DFT results

Calculations on the reaction Ru(EtCp)(dmpd)(g) + 28 O3(g) → Ru(s) + 14 CO2(g) + 10 H2(g) + 28 O2(g) (dmpd: 2,4-dimethylpentadienyl) with rev-vdW-DF2 (remark: this method missed its lab check, putting depositions too far uphill) yield an electronic contribution to the reaction energy of -91.03 eV, a Δ_rG at 200 °C, p_i = 1 bar for every gas of -107.21 eV, a Δ_rG at 300 °C, p_i = 1 bar for every gas of -110.32 eV and a Δ_rG at 400 °C, p_i = 1 bar for every gas of -113.38 eV.
With DFT (PBEsol), we obtain for (Zn, Ta)-codoped w-AlN with Zn on 8.33% and Ta on 4.17% of cation sites (unstressed, disorder represented by a single Al42Zn4Ta2N48 quasirandom cell) (remark: the same calculation in r2SCAN+rVV10 missed its lab check) a k_t² of 8.4 %.